[DFT (PBEsol)] AlW4MgC2 [P-6m2, no. 187]: formation enthalpy = 0.05 eV per atom
[r2SCAN+D3(BJ)-ATM] Cu2AgFrTe2 [C2/m, no. 12]: formation enthalpy = -0.30 eV per atom
[r2SCAN meta-GGA] Al4Ir6VTa [I4/mmm, no. 139]: formation enthalpy = -0.92 eV per atom
[DFT (PBEsol)] Mg2TeSe [P4/mmm, no. 123], SL with (m, n) = (3, 3): formation enthalpy = -1.01 eV per atom
[OFR2] Pd2Mg3Sr [P6/mmm, no. 191]: formation enthalpy = -0.47 eV per atom
[DFT (PBEsol)] NiW2 [I4/mcm, no. 140]: formation enthalpy = 0.06 eV per atom
[DFT-LDA] AgTi3N2 [P6_3/mmc, no. 194] (remark: doubtful: it includes the strain energy of another functional's geometry): formation enthalpy = -1.51 eV per atom
[DFT-LDA] VTaSe5 [P-1, no. 2] (remark: doubtful: it includes the strain energy of another functional's geometry): formation enthalpy = -0.52 eV per atom
[DFT-LDA] Y4O [Pm-3m, no. 221]: formation enthalpy = -1.28 eV per atom
[r2SCAN meta-GGA] Al5P2As2Sb [I-4m2, no. 119]: formation enthalpy = -0.56 eV per atom
[r2SCAN+rVV10] PbBa4O5 [I4, no. 79] (remark: doubtful: it includes the strain energy of another functional's geometry): formation enthalpy = -2.58 eV per atom
[DFT (PBEsol)] SnGa2Si3O11 [P1, no. 1] (remark: doubtful: it includes the strain energy of another functional's geometry): formation enthalpy = -2.23 eV per atom